First-principles data

SCAN run on BaSrRu2O6 in Imm2 (remark: doubtful: it includes the strain energy of another functional's geometry) finished: enthalpy of formation = -2.08 eV atom⁻¹
PBEsol run on rhombohedral GeTe finished: enthalpy of formation = -0.11 eV atom⁻¹ [measured: formation enthalpy -33.5 kJ/mol]
LDA run on WC-type TaC in P-6m2 finished: enthalpy of formation = -0.24 eV atom⁻¹ [measured: TaC (Fm-3m): formation enthalpy -142 kJ/mol (298 K)]
PBE run on ordered Cs₀.₅Li₀.₅TaO₃ in R3m, no. 160 finished: enthalpy of formation = -2.49 eV atom⁻¹
TPSS run on Mg₂YNbO₆ in Cc, no. 9 (remark: doubtful: it includes the strain energy of another functional's geometry) finished: enthalpy of formation = -2.91 eV atom⁻¹
r²SCAN run on Na₉Ga₄ in Cmcm, no. 63 finished: enthalpy of formation = -0.03 eV atom⁻¹
PBE run on ordered FeP₀.₅As₀.₅ in P6̄m2, no. 187 finished: enthalpy of formation = -0.26 eV atom⁻¹
PBEsol run on ordered KTa₀.₅Nb₀.₅O₃ in P4/mmm, no. 123 finished: enthalpy of formation = -2.70 eV atom⁻¹
LDA run on PdAu4Cu3Sn4 in C2/m finished: enthalpy of formation = -0.18 eV atom⁻¹
BLYP run on Ba₂TiSnO₆ in P4/mmm, no. 123 (remark: doubtful: it includes the strain energy of another functional's geometry) finished: enthalpy of formation = -2.69 eV atom⁻¹
LDA run on PdPt3SiGe3 in Pm (remark: doubtful: it includes the strain energy of another functional's geometry) finished: enthalpy of formation = -0.56 eV atom⁻¹
SevenNet-l3i5 (machine-learned potential) run on PbGeCO in P3m1, no. 156 (remark: doubtful: it includes the strain energy of another functional's geometry) finished: enthalpy of formation = -0.13 eV atom⁻¹